At the DFT-PBEsol level, AlP [P-6m2] shows a volume of 16.4 Å³/atom.